DFT results

crystal & system & method & remark & core-level V 2p3/2 binding-energy shift (relative to V bonded to O and 3 Cl in gaseous VOCl3) [eV] & initial-state part of the V 2p3/2 shift (relative to V bonded to O and 3 Cl in gaseous VOCl3) [eV] & final-state (screening) part of the V 2p3/2 shift (relative to V bonded to O and 3 Cl in gaseous VOCl3) [eV] \\
\hline
Si(100)-(2×1):H with H–Si–Si–H dimers & V atom (in C6H18N3V; bonded to 3 N, and to Si of the surface) of the adsorbed product of the step Si-H* + V(NMe2)4 → Si-V(NMe2)3* + HNMe2, surface coverage 0.85 nm⁻² & r2SCAN ΔSCF on r2SCAN+rVV10 geometries & not checked against measurements; the product may have lower forms; about the mean of a spin-split line; less sure for a transition metal in a compound & -6.00 & -3.64 & -2.36 \\